Simulation summary

Crystal & Method & Remark & Migration barrier of the pair of substitutional Zn and a vacancy on Mo sites (along [1-10]) [eV] & Migration barrier of the pair of substitutional Zn and a vacancy on Mo sites (along [11-2]) [eV] & Migration barrier of the Zn interstitial or interstitialcy (along [1-10]) [eV] & Migration barrier of the Zn interstitial or interstitialcy (along [11-2]) [eV] \\
\hline
grain boundary diffusion of Zn in bcc Mo along the Σ3(111)[1$\bar{1}$0] symmetric tilt boundary & GGA-PBEsol & the same calculation in r2SCAN missed its lab check & 1.36 & 1.36 & 1.60 & 1.60 \\